Computed values

WMo3S7Te in P3m1
functional: r²SCAN+D3(BJ)
mass density: 6.088 g/cm^3
mean nearest-neighbour distance: 2.432 Å
unit-cell edge length a: 3.210 Å
lattice parameter c: 25.17 Å
mean distance d$_{avg}$ of the 6 nearest atoms from the W site: 2.415 Å

ScMnAu$_2$ in P4/mmm
functional: DFT-PBEsol
remark: not the ground state
mass density: 11.95 g/cm^3
mean nearest-neighbour distance: 2.823 Å
unit-cell edge length a: 4.416 Å
lattice parameter c: 3.519 Å
mean distance d$_{avg}$ of the 12 nearest atoms from the Au site: 2.923 Å

RbKP$_6$ in I422
functional: DFT-PBEsol
mass density: 2.106 g/cm^3
mean nearest-neighbour distance: 2.347 Å
unit-cell edge length a: 7.536 Å
lattice parameter c: 8.619 Å
avg. 1NN shell distance (P site): 1.964 Å

TiRhCu$_4$ in F$\bar{4}$3m
functional: DFT-r2SCAN
mass density: 8.942 g/cm^3
mean nearest-neighbour distance: 2.503 Å
unit-cell edge length a: 6.700 Å
mean distance d$_{avg}$ of the 16 nearest atoms from the Ti site: 2.809 Å

Ti$_3$Ta$_7$ in C2/m
functional: DFT-r2SCAN
mass density: 13.17 g/cm^3
mean nearest-neighbour distance: 2.821 Å
unit-cell edge length a: 13.97 Å
cell parameter along the b axis: 4.641 Å
lattice parameter c: 5.701 Å
conventional-cell β: 106.0 °

Fe$_7$Ge in I4/mmm
functional: DFT-r2SCAN
mass density: 8.103 g/cm^3
mean nearest-neighbour distance: 2.471 Å
unit-cell edge length a: 4.076 Å
lattice parameter c: 11.43 Å
mean distance d$_{avg}$ of the 14 nearest atoms from the Ge site: 2.664 Å

Hf$_3$Ta$_2$C$_3$N$_2$ in I4/mmm
functional: DFT-PBEsol
mass density: 14.02 g/cm^3
mean nearest-neighbour distance: 2.222 Å
unit-cell edge length a: 3.176 Å
lattice parameter c: 22.58 Å
mean distance d$_{avg}$ of the 6 nearest atoms from the Ta site: 2.241 Å

Ca4SrTe5 in R-3m
functional: DFT-r2SCAN
mass density: 4.377 g/cm^3
mean nearest-neighbour distance: 3.216 Å
unit-cell edge length a: 4.563 Å
lattice parameter c: 55.91 Å
mean distance d$_{avg}$ of the 6 nearest atoms from the Ca site: 3.206 Å